Formula & Symmetry & Case & Theory & Formation energy [eV/atom] & observed \\
\hline
SrBa$_{5}$O$_{6}$ & No. 12 & - & DFT (PBEsol) & -2.62 & - \\
Be$_{3}$Co$_{4}$V & No. 123 & - & r2SCAN meta-GGA & -0.26 & - \\
manganese(II) tungstate & No. 13 & - & r2SCAN meta-GGA & -2.30 & formation enthalpy -2.254 eV/atom (monoclinic, 298 K) \\
Th$_{2}$Dy & No. 164 & - & r2SCAN+D4 & 0.03 & - \\
AcLiN & No. 129 & - & r2SCAN+rVV10 & -0.92 & - \\
GaZn$_{2}$AgSe$_{4}$ & No. 121 & - & HSE06+D3 & -0.67 & - \\
Ti$_{5}$Pb$_{5}$O$_{14}$ & No. 1 & - & DFT (PBEsol) & -2.27 & - \\
UHf4C5 & R-3m & - & r2SCAN meta-GGA & -0.91 & - \\
GaY$_{6}$S$_{4}$ & No. 63 & - & DFT (PBEsol) & -1.73 & - \\
β-aluminium titanate & No. 63 & - & r2SCAN+rVV10 & -3.34 & formation enthalpy -2625.5 kJ/mol, or -3.4014 eV/atom (298 K) \\
AlSb & F-43m & - & r2SCANh & -0.31 & formation enthalpy -50.2 kJ/mol (zincblende, 300 K) \\
Cu2TcCl6 & R-3 & - & r2SCAN+rVV10 & -0.89 & - \\
Sn$_{8}$Be$_{8}$Ag$_{16}$OTe$_{32}$ & No. 8 & spin-restricted & r2SCAN+rVV10 & -0.19 & - \\
O3-NaRhO2 & R-3m & - & r2SCAN meta-GGA & -1.35 & - \\
Al$_{2}$Mn$_{3}$Ge & No. 65 & - & r2SCAN meta-GGA & -0.25 & - \\
PdZr$_{2}$Sb$_{3}$ & No. 115 & - & DFT-LDA & -0.66 & - \\
Ir$_{2}$LaBa$_{3}$O$_{9}$ & No. 194 & - & DFT (PBEsol) & -2.17 & - \\
Ti2Si3 & Immm & - & r2SCAN meta-GGA & -0.52 & - \\
Bi6TeO12 & R-3 & - & r2SCAN+rVV10 & -1.34 & - \\
Nd2MnRhO6 & P21/c & - & r2SCAN meta-GGA & -2.66 & - \\
Ni$_{4}$Hf$_{3}$Si$_{4}$ & No. 71 & - & r2SCAN meta-GGA & -0.88 & - \\
HfMn6GaGe5 & P-6m2 & - & r2SCAN meta-GGA & -0.25 & - \\
CrInCl$_{6}$ & No. 5 & - & r2SCAN+rVV10 & -1.52 & - \\
TaV2C & C2221 & - & r2SCAN meta-GGA & -0.41 & - \\